amorphous Al0.69Ba0.17Hf0.14O1.49 / r2SCAN+rVV10 (remark: a learned potential made the glass) / density 4.467 g/cm³ / Young's modulus 103 GPa / mean coordination of the cations 5.09 / mean bond length 2.104 Å / formation energy -3.32 eV/atom
amorphous Hf0.4Al0.2La0.2Zr0.2O1.8 / r2SCAN+rVV10 (remark: a learned potential made the glass) / density 6.957 g/cm³ / Young's modulus 130 GPa / mean coordination of the cations 6.26 / mean bond length 2.166 Å / formation energy -3.64 eV/atom
amorphous Se0.67Sb0.33 / r2SCAN+rVV10 (remark: a learned potential made the glass) / density 5.111 g/cm³ / Young's modulus 19.5 GPa / mean coordination 2.51 / mean bond length 2.619 Å / formation energy -0.131 eV/atom
amorphous silicon zirconium magnesium oxynitride (Si0.66Zr0.19Mg0.15O1.023N0.551) / r2SCAN+rVV10 (remark: a learned potential made the glass) / density 3.355 g/cm³ / Young's modulus 132 GPa / mean coordination of the cations 4.50 / mean bond length 1.867 Å / formation energy -2.37 eV/atom
amorphous silicon lanthanum zirconium oxynitride (Si0.55La0.26Zr0.19O1.034N0.557) / r2SCAN+rVV10 (remark: a learned potential made the glass) / density 4.369 g/cm³ / Young's modulus 105 GPa / mean coordination of the cations 5.13 / mean bond length 2.094 Å / formation energy -2.62 eV/atom
amorphous Sn0.33Zn0.3Al0.23Ga0.14O1.51 / r2SCAN+rVV10 (remark: a learned potential made the glass) / density 5.354 g/cm³ / Young's modulus 118 GPa / mean coordination of the cations 4.88 / mean bond length 1.968 Å / formation energy -2.07 eV/atom
amorphous Se0.57Ge0.26S0.17 / r2SCAN+rVV10 (remark: a learned potential made the glass) / density 3.849 g/cm³ / Young's modulus 14.0 GPa / mean coordination 2.52 / mean bond length 2.338 Å / formation energy -0.165 eV/atom
amorphous Ta44Zr33Al23 oxide / r2SCAN+rVV10 (remark: a learned potential made the glass) / density 6.299 g/cm³ / Young's modulus 117 GPa / mean coordination of the cations 5.73 / mean bond length 2.002 Å / formation energy -3.25 eV/atom